compound  symmetry  case  functional  result
Ge1 Nb3  P4₂/n  (130) face  r²SCAN  surface formation energy 2.20 J m⁻²
Hg1 S2 W1  P-3m1  temperature: 300  scattering in proportion to the density of states in r2SCAN with spin-orbit coupling  undoped Seebeck coefficient at 300 K (scattering rate proportional to the DOS) 201 μV/K
ordered LiTa₀.₅Nb₀.₅O₃  R3  -  HSE  total magnetic moment per atom 0.00 Bohr magnetons per atom
ordered Hg₀.₂₅Cd₀.₇₅  Pm-3m  (110) face  r²SCAN  surface formation energy 0.43 J m⁻²